We ran RPBE on isolated Ni(ads) at step B (triangular microfacet) of Os(0001) and found that its energy at the step's foot relative to the terrace is -0.390 eV. We ran PBEsol on a single Zn adatom at a close-packed step of Ag(100) and found that its energy at the step's foot relative to the terrace is -0.267 eV. We ran r2SCAN+rVV10 on isolated Pd(ads) at step B (triangular microfacet) of Al(111) (remark: the adatom is metastable, as it's lower once it enters or rearranges the surface) and found that its energy at the step's foot relative to the terrace is -0.960 eV. When isolated Ir(ads) at step B (triangular microfacet) of Zr(0001) is calculated with RPBE (remark: the program warned about an electronic state; the slab's magnetism may be an artefact), the energy at the step's foot relative to the terrace is -0.396 eV. We ran PBEsol on a single Cu adatom at an A step (with a square microfacet) of Mg(0001) (remark: the adatom is metastable, as it's lower once it enters or rearranges the surface) and found that its energy at the step's foot relative to the terrace is -0.839 eV. We ran r2SCAN+rVV10 on a stepped Ir(100) surface with a single W adatom at a close-packed step (remark: the adatom is metastable, as it's lower once it enters or rearranges the surface) and found that its energy at the step's foot relative to the terrace is -0.301 eV. When a stepped Rh(100) surface with a single Co adatom at a close-packed step is calculated with r2SCAN+rVV10 (remark: the program warned about an electronic state; the slab's magnetism may be an artefact), the energy at the step's foot relative to the terrace is -0.320 eV. We ran r2SCAN+rVV10 on a stepped Nb(110) surface with a single Ta adatom at a close-packed step (remark: the slab's magnetism may be an artefact) and found that its energy at the step's foot relative to the terrace is -1.358 eV.